crystal & space group & case & functional & remark & formation enthalpy [eV per atom] \\
\hline
Hf3AuCu2Zn3 & #189 & - & BEEF-vdW & doubtful: it includes the strain energy of another functional's geometry & -0.21 \\
Ti3SnO & #63 & - & rSCAN & doubtful: it includes the strain energy of another functional's geometry & -1.33 \\
IrNi2 & #139 & - & HSE06 hybrid DFT & - & 0.22 \\
ZnCuW2S8 & #5 & - & BEEF-vdW & doubtful: it includes the strain energy of another functional's geometry & -0.32 \\
TiSTe & #10 & - & DFT-LDA & doubtful: it includes the strain energy of another functional's geometry & -1.07 \\
CaNbIr2Al & #119 & - & SevenNet-0 (machine-learned potential) & - & -0.60 \\
Bi2SSeI2 & #6 & freestanding sheet, 1 layer thick & r2SCAN+D3(BJ) & - & -0.55 \\
Cd8S6TeSe & Pm & - & HSE06 hybrid DFT & - & -0.70 \\